PBEsol run on TaAs (tantalum monoarsenide) (I4_1md), P = 4 GPa finished: change in volume = -2.026 %
HSE06+D3 run on P (R-3m), at 4 GPa finished: change in volume = -29.42 %
r²SCAN run on ScMgNO (P4/mmm), P = 7.5 GPa finished: change in volume = -3.610 %
r²SCAN run on Cd4SnS5 (cadmium tin sulfide) (I4/mmm), P = 2 GPa finished: change in volume = -2.516 %
r²SCAN run on GaAsS4 (I-4), P = 3 GPa finished: change in volume = -10.54 %
r²SCAN run on Ti-Co compound Ti2Co (I4/mmm), P = 8 GPa finished: change in volume = -5.109 %
PBEsol run on Nb-Ni-Co compound Nb2Ni3Co (R-3m), P = 5 GPa finished: change in volume = -1.963 %
r²SCAN run on ordered LiCl0.5Br0.5 (P-4m2), P = 0.5 GPa finished: change in volume = -2.012 %
r²SCAN run on chalcopyrite magnesium silicon diphosphide, P = 1.5 GPa finished: change in volume = -1.817 %
r²SCAN run on Mg2ZnO3 (magnesium zinc oxide) (P3m1), P = 3 GPa finished: change in volume = -2.172 %
r²SCAN run on SiSe2 (silicon(IV) selenide) (I-42d), P = 6 GPa finished: change in volume = -15.86 %
r²SCAN run on FeCu4S4 (iron copper sulfide) (I-42m), P = 1.5 GPa finished: change in volume = -1.671 %